DFT results

[B2GP-PLYP-D3(BJ)//ωB97X-D3(BJ)] the gas-phase ion-pair formation e⁻ + ZnEt(OiPr) → ZnEt⁻ + OiPr⁺ (rearranged) + e⁻ (remark: not checked against measurements): thermochemical threshold at 0 K = 8.67 eV